## monoclinic C₁₀H₄As₂S₂ (P2₁/c)
HSE06+D3(BJ) results
electron effective mass: 2.42 m_0

## trigonal BaYCu₂Si₂ (P3̄m1)
PET-OMat-S (machine-learned potential) results
remark: without LO-TO splitting
highest optical phonon frequency at Γ: 272 cm^-1

## trigonal Co₃CuAl₂ (P3m1), pressure: 3 GPa
DFT (PBEsol) results
a: 2.588 Å
c-axis lattice parameter: 11.85 Å
mass per unit volume: 7.110 g/cm3
average nearest-neighbor distance: 2.443 Å
shortest Cu–neighbor distance in the first coordination shell: 2.506 Å
longest Cu bond length in the first coordination shell: 2.588 Å

## SrMg2Sb2O8 (P-3)
DFT (PBEsol) results
remark: without LO-TO splitting
highest optical phonon frequency at Γ: 923 cm^-1

## orthorhombic Ca₂MgSe₃ (Immm)
PET-OMat-S (machine-learned potential) results
remark: without LO-TO splitting
highest optical phonon frequency at Γ: 220 cm^-1

## Mg2Be3SSe4 (R3m)
GW (G0W0 from r²SCAN) results
calculated direct gap Eg,dir: 4.348 eV

## V8W (I4/mmm)
DFT (PBEsol) results
density of states within about 0.2 eV of the Fermi energy: 1.496 states/eV per atom
G_VRH: 50.80 GPa
Hill-averaged Young's modulus: 141.0 GPa
c11: 318.6 GPa
c12: 156.7 GPa
c13: 152.8 GPa

## tetragonal MoMnNi₂ (I4/mmm)
MACE-MPA-0 (machine-learned potential) results
remark: without LO-TO splitting
highest optical phonon frequency at Γ: 233 cm^-1

## Mn6O (P-31m), -1.5% uniaxial strain along [11-20]
r2SCAN meta-GGA results
density of states within about 0.2 eV of the Fermi energy: 1.042 states/eV per atom
E_strain: 2.090 meV atom⁻¹
σ (uniaxial, tension positive): -4.381 GPa

## Ti2Cu3 (P4/nmm), +2.25% shear strain between [100] and [001]
EAM (force field) results
remark: doubtful: it relaxed to a cell whose proportions differ from the given one's by over 8%
E_strain: 1.699 meV atom⁻¹
shear stress σs: 1.723 GPa

## triclinic C₉H₇As₃ (P1̄)
r²SCAN+D3(BJ) results
enthalpy of formation: 0.3 eV atom⁻¹

## orthorhombic Ca₂Cu₂Zn (Immm), lattice parameters set to Ca₂Ru₂Zn values
r2SCAN meta-GGA results
average nearest-neighbor distance: 2.699 Å
average distance from the Cu site to its 4 nearest neighbors: 2.504 Å

## tetragonal TiSnS₄ (P4̄m2)
evGW@r²SCAN results
calculated direct gap Eg,dir: 1.845 eV

## GeS2 (P42/nmc), +1% uniaxial strain along [001]
r²SCAN+D3(BJ) results
calculated direct gap Eg,dir: 1.793 eV

## orthorhombic Mg₂Co₂Ga (Immm), lattice parameters set to Mg₂Pd₂Ga values
DFT (PBEsol) results
average nearest-neighbor distance: 2.611 Å
average distance from the Co site to its 10 nearest neighbors: 2.739 Å

## Rb2K2AuBr2Cl (P2/m)
HSE06 hybrid DFT results
a: 8.332 Å
b: 4.785 Å
c-axis lattice parameter: 8.360 Å
mass per unit volume: 3.392 g/cm3
average nearest-neighbor distance: 3.368 Å
β (conventional cell): 109.6 °

## LiSr2AgO4 (P4/mmm)
DFT (PBEsol) results
c33: 165.5 GPa
c44: 38.30 GPa
VRH Poisson's ratio: 0.274
longitudinal sound velocity vl (polycrystalline): 5.484 km/s
shear sound speed (polycrystalline): 3.058 km/s
θD from the mean sound velocity: 424.8 K

## O (P41212)
SCAN+rVV10 results
atomic volume: 16 Å³/atom

## GaAl2B2As5 (R3m)
N12 results
atomic volume: 19 Å³/atom

## monoclinic C₁₀H₈As₃O₆Nb (C2)
r²SCAN+D3(BJ)-ATM results
remark: doubtful
hole conductivity effective mass (directional harmonic mean): 6.923 m_0

## YIn3C3 (P63/mmc)
HSE06 hybrid DFT results
enthalpy of formation: 0.4 eV atom⁻¹

## triclinic Se₂S (P1), biaxially strained by -1.2% in the (001) plane
TASK results
electron effective mass: 0.56 m_0

## MgSc3O (Cmmm)
r2SCAN meta-GGA results
enthalpy of formation: -1.3 eV atom⁻¹

## VPd2Au (Cmcm)
SevenNet-0 (machine-learned potential) results
remark: not the ground state; without LO-TO splitting
highest optical phonon frequency at Γ: 189 cm^-1

## PbSn2S3 (P-3m1), -0.75% uniaxial strain along [1-100]
MACE-MPA-0 (machine-learned potential) results
atomic volume: 26 Å³/atom

## tetragonal Cs₂ScI₅ (P4/mmm)
PET-OMAD-S (machine-learned potential) results
remark: without LO-TO splitting
highest optical phonon frequency at Γ: 203 cm^-1

## triclinic PSnF₇ (P1̄)
optB86b-vdW results
calculated direct gap Eg,dir: 5.062 eV

## hexagonal Y₃FeGa₅ (P6̄2m)
r2SCAN meta-GGA results
remark: doubtful; without LO-TO splitting
highest optical phonon frequency at Γ: 217 cm^-1

## cubic Zn₂SiSe₄ (Fd3̄m)
HSE06 hybrid DFT results
calculated direct gap Eg,dir: 0.275 eV

## tetragonal Ni₃Fe (I4/mmm), lattice parameters set to Ni₃Sn values
DFT (PBEsol) results
c12: 46.14 GPa
c13: 77.30 GPa
c33: 144.7 GPa
c44: 88.58 GPa
largest local spin magnetic moment μ_spin: 3.010 μB
VRH Poisson's ratio: 0.235
measured: unstrained Ni3Fe (phase not stated): ordered moment = 2.91 μB (for Fe)

## tetragonal Ti₄FeCo₃ (I4/mmm), ordering with I4/mmm symmetry, 42% of pairs unlike
BEEF-vdW results
remark: doubtful: it includes the strain energy of another functional's geometry
enthalpy of formation: -0.4 eV atom⁻¹

## tetragonal ordered RhIn₀.₂Al₀.₈ (P4/mmm)
r²SCAN-L results
atomic volume: 14 Å³/atom